Computed values

[r²SCAN ΔSCF on r²SCAN+rVV10 geometries] hydroxylated rutile SnO2(110), with 4.7 terminal OH and 4.7 bridging OH per nm², surface Sn atom (bonded to 5 O, and to O of the adsorbate; 1.9 Å below the adsorbate-free surface's top heavy atom) beside the adsorbed product of the step OH* + EtOH → OEt* + H2O, coverage 0.78 per nm² (remark: its lab check passed, but had no case like this; the product may have lower forms): core-level Sn 3d5/2 binding-energy shift (relative to the substrate's own line) = 0.02 eV, initial-state part of the Sn 3d5/2 shift (relative to the substrate's own line) = -0.10 eV, final-state (screening) part of the Sn 3d5/2 shift (relative to the substrate's own line) = 0.12 eV